Calculated properties

Al2O3 (R-3), +1.6% biaxial strain in the (0001) plane
functional: DFT-PBEsol
lattice constant a: 4.910 Å
lattice constant c: 13.39 Å
density: 3.634 g/cm³
mean distance to the nearest neighbour: 1.879 Å
shortest distance from O to its first shell of neighbours: 1.864 Å
longest distance from O to its first shell of neighbours: 2.032 Å
expt.: unstrained Al2O3 (α, R-3c): density 3.97 g/cm³ (theoretical density)

B2 CoGa, uniaxial strain ε = +1.6% along [111]
functional: DFT-PBE
density of states within about 0.2 eV of the Fermi level: 0.632 states/eV per atom
mean Fermi velocity: 2.506 10⁵ m/s
energy relative to the unstrained cell: 2.221 meV/atom
uniaxial stress, positive in tension: 3.832 GPa